Calculated properties

| Compound | Case | Method | Remark | Initial-state O 1s binding-energy shift (relative to its element's mean in the defect-free film) [eV] | Initial-state O 1s binding-energy shift (relative to the same atom without the defect) [eV] |
|---|---|---|---|---|---|
| amorphous 2:1:3 indium-gallium-zinc oxide | O atom (bonded to 3 In and 1 Ga; 3.14 Å from the defect) at an O vacancy (charge 0; the missing O was bonded to 1 Ga and 3 Zn; nearest metals Ga at 1.6 Å, Zn at 1.7 Å, Zn at 1.9 Å, Zn at 2.4 Å and Zn at 3.4 Å) | r²SCAN | not checked against measurements; a learned potential made the glass; with the core hole its sign may differ | 0.14 | -0.01 |
| amorphous In-Zn-O with In:Zn = 5:1 | O atom (bonded to 3 In; 3.87 Å from the defect) at an O vacancy (charge +2; the missing O was bonded to 3 In; nearest metals In at 2.1 Å, In at 2.1 Å, In at 2.7 Å, Zn at 3.0 Å and In at 3.8 Å) | r²SCAN | not checked against measurements; a learned potential made the glass; without the cell's charged background, about 0.2 eV higher per unit of positive charge; with the core hole its sign may differ | -0.62 | -0.10 |
| a-InGaZnO4 (cooling rate 3 K/ps) | O atom (bonded to 3 In and 1 Zn; 3.22 Å from the defect) at an O vacancy holding one H (charge +1; as H on metal; the missing O was bonded to 1 In, 1 Ga and 1 Zn; nearest metals Ga at 1.9 Å, Zn at 1.9 Å, In at 2.2 Å, Ga at 3.5 Å and Ga at 3.5 Å) | r²SCAN | not checked against measurements; a learned potential made the glass; without the cell's charged background, about 0.2 eV higher per unit of positive charge; with the core hole its sign may differ | 0.02 | 0.00 |
| amorphous In-Ga-O with In:Ga = 3:1 | O atom (bonded to 3 In and 1 Ga; 3.16 Å from the defect) at interstitial H (charge +1; as a hydroxyl; nearest metals Ga at 2.5 Å, In at 2.5 Å, Ga at 2.7 Å, In at 2.7 Å and Ga at 3.0 Å) | r²SCAN | not checked against measurements; a learned potential made the glass; includes a lasting rearrangement of the glass; without the cell's charged background, about 0.2 eV higher per unit of positive charge; with the core hole its sign may differ | -0.04 | -0.02 |